Crystal	Space group	System	Functional	Remark	Result
Y8GaGe3Te4	R-3m, no. 166	-	WC	-	near-Fermi-level density of states (DOS, window half-width ≈ 0.4 eV) 0.448 states/eV per atom
YSc3In2N6	P-3m1	neutral N vacancy (next to 3 In and 3 Sc), 36-atom cell, from the pure elements	r2SCAN+D3(BJ)-ATM	-	E_f 2.75 eV
intermetallic VZn3Ga3	R-3m, no. 166	neutral vacant vanadium site, supercell size: 28 atoms	DFT-PBEsol	-	near-Fermi-level density of states (DOS, window half-width ≈ 0.4 eV) 0.377 states/eV per atom
dichromium carbide	R-3m, no. 166	(11-20) surface plane, t_film = 4.1 Å	PET-OMat-S (machine-learned potential)	-	surface energy σ 3.08 J m-2
Ruddlesden-Popper Sr3Fe2O6	-	(101) surface plane, t_film = 11.2 Å	MS-PBEl	not the ground state	workfunction 3.08 eV
Na2RuF6 (sodium ruthenium fluoride)	P-31m, no. 162	-	DFT-PBEsol	-	near-Fermi-level density of states (DOS, window half-width ≈ 0.4 eV) 0.457 states/eV per atom; spin polarisation near the Fermi level -99.70 %; largest local spin magnetic moment μ_spin 1.263 Bohr magnetons
Hg2Zn2Se3Te	P-4m2	-	DFT (r2SCAN)	-	a-axis length 4.238 angstrom; c 12.14 angstrom
Sr3Hg2Ge2 (strontium mercury germanide)	Immm, no. 71	-	hybrid DFT (HSE06)	-	calculated bandgap 0.00 eV
Ti3Nb3Ta2C6 (titanium niobium tantalum carbide)	Pm, no. 6	-	HSEsol	-	near-Fermi-level density of states (DOS, window half-width ≈ 0.4 eV) 0.307 states/eV per atom; mixing energy relative to Ti3TaC3 and Nb3TaC3 in the Cmcm structure -12.11 meV atom⁻¹
ZrBrCl	-	two-dimensional structure	DFT-PBEsol	-	electron affinity 3.92 eV
Sc2CuSe (scandium copper selenide)	Cmcm, no. 63	(010) surface plane, t_film = 10.5 Å	DFT-PBEsol	-	near-Fermi-level density of states (DOS, window half-width ≈ 0.2 eV) 0.830 states/eV per atom
TiCo3	R-3m	(0001) surface, 12.3 Å film	PBEsol+DMFT	-	highest long-lived on-site d-electron moment in the paramagnetic (PM) phase 0.586 Bohr magnetons; largest instantaneous d-shell magnetic moment 1.633 Bohr magnetons; quasiparticle mass enhancement 1.862